r²SCAN+U predicts that perovskite CaFeO₃ in Pnma, #62 has a ΔHf of -2.23 eV atom⁻¹. DFT (PBE) predicts that CsTc₂P₂ in I4/mmm, #139 (spin-unpolarized) has a ΔHf of -0.41 eV atom⁻¹. r²SCAN+rVV10 predicts that Li₂LaGaSe₄ in I4̄2m, #121 has a ΔHf of -1.50 eV atom⁻¹. DFT (PBE) gives TbRu₂P₂ in I4/mmm, #139 a ΔHf of -1.04 eV atom⁻¹.